Computed values

AlN (aluminum nitride), Zn_Al center, dopant-favourable growth limit, (Δμ_Zn, Δμ_Al) = (0, -2.23) eV with respect to the elements / r²SCAN with HSE06 band edges + a polaron self-interaction correction (remark: not checked against measurements) / charge-state 0 formation energy (E_F at the VB maximum) 2.56 eV
wurtzite BeO in P63mc, As_Be center, using elemental reference phases for the atomic chemical potentials / HSE06 (remark: an unsure finite-size correction; not checked against measurements) / charge-state -5 formation energy (E_F at the VB maximum) 48.10 eV